Computed values

Formula	Symmetry	Theory	ΘD (elastic) [K]
La2GaTe	Cmcm	DFT (PBEsol)	221.0